Calculated properties

Within DFT (r2SCAN), CoNiGa2Ge (No. 156) is found to have a ρ of 8.14 g cm⁻³, a decomposition energy (negative if stable) of 21 meV atom⁻¹, a cohesive energy of 4.04 eV per atom and a DOS at EF of 0.27 per eV per atom.

Within DFT (r2SCAN), Na4Fe7O12 (No. 5) is found to have a ρ of 4.59 g cm⁻³, a decomposition energy (negative if stable) of 87 meV atom⁻¹ and a cohesive energy of 4.75 eV per atom.

Within r²SCAN+U, Ba4Fe4O9 (No. 10) is found to have a largest atomic magnetic moment of 3.82 μ_B, a saturation magnetization of 0.00 T and an energy of the lowest non-ferromagnetic order relative to the ferromagnetic state of -175 meV per magnetic atom.

Within DFT (r2SCAN), Tb3Mg11Ru2 (No. 123) is found to have an average volume per atom of 21.7 Å3/atom.

ThCoNi4 (No. 38) was studied in DFT (r2SCAN), where its ΔHf equals -0.27 eV per atom.

Within DFT-PBE, MoCoP (No. 62) is found to have a total magnetic moment per atom of 0.00 μ_B/atom.

Mn3Fe2B2 (No. 38) was studied in DFT (r2SCAN), where its ΔHf equals -0.15 eV per atom.

LiTi2V2O6 (No. 5) was studied in DFT (r2SCAN), where its ΔHf equals -2.81 eV per atom.

Within DFT (r2SCAN), La2CuInO6 (No. 14) is found to have an average volume per atom of 12.9 Å3/atom.

Within PBEsol+DMFT at 600 K, paramagnetic, MnC2O5 (No. 227) (double counting: following, kelvin: 600) is found to have an Eg (DMFT, paramagnetic) of 6.5 eV, a largest screened local moment along one axis from paramagnetic DMFT of 4.9 μ_B and a largest equal-time local moment ⟨m_z²⟩^(1/2) from dynamical mean-field theory (DMFT) of 4.91 μ_B.

Within DFT (r2SCAN), LuFeNi (No. 74) is found to have a largest atomic magnetic moment of 2.65 μ_B, a saturation magnetization of 0.63 T, a magnitude of the spin polarization at the Fermi level of 28 % and an energy of the lowest non-ferromagnetic order relative to the ferromagnetic state of 24 meV per magnetic atom.

Within DFT (r2SCAN), Li3Mn3CN2 (No. 129) is found to have a total magnetic moment per atom of 0.00 μ_B/atom.

Within DFT (r2SCAN), BaPdF6 (R-3m) is found to have a calculated smallest direct band-gap energy Eg,dir of 2.58 eV.

MoReCl7 (No. 1) was studied in r²SCAN+U, where its average volume per atom equals 25.9 Å3/atom.

CsGeF5 (No. 190) was studied in DFT-PBE, where its average volume per atom equals 21.6 Å3/atom.

Within DFT-PBE, MgFeCo2 (No. 225) is found to have a calculated bandgap of 0.00 eV.